Computed values

With DFT (r2SCAN), we obtain for H|Ge1Si1|Br at −2% strain with 5×10¹² electrons per cm² a Stark shift of the gap of 36 meV.